Crystal & System & Method & Remark & Relative activation energy for vacancy hopping vs Ru (barrier difference less binding) [eV] \\
\hline
substitutional La on the Ru site in amorphous Ru70Ta30 & averaged over the different sites & PBEsol on r2SCAN geometries & the same calculation in r2SCAN missed its lab check; a learned potential made the glass; some hops differ from the host atom's; only 1 site gave a value; sites were chosen for an easy hop of the host's atom & -2.96 \\
Sb on Ru's site in amorphous Ru72B28 & mean over sites & PBEsol on r2SCAN geometries & the same calculation in r2SCAN missed its lab check; a learned potential made the glass; some hops differ from the host atom's; only 1 site gave a value; sites were chosen for an easy hop of the host's atom & -1.54 \\
substitutional Pd on the Ru site in amorphous Ru80P20 & averaged over the different sites & RPBE on r2SCAN geometries & the same calculation in r2SCAN missed its lab check; a learned potential made the glass; sites were chosen for an easy hop of the host's atom & -0.44 \\
Mg on Ru's site in amorphous Ru70Ta30 & mean over sites & PBEsol on r2SCAN geometries & the same calculation in r2SCAN missed its lab check; a learned potential made the glass; only 1 site gave a value; sites were chosen for an easy hop of the host's atom & -0.84 \\
substitutional Pt on the Ru site in amorphous Ru50Ta50 & averaged over the different sites & RPBE on r2SCAN geometries & the same calculation in r2SCAN missed its lab check; a learned potential made the glass; only 2 sites gave a value; sites were chosen for an easy hop of the host's atom & -0.08 \\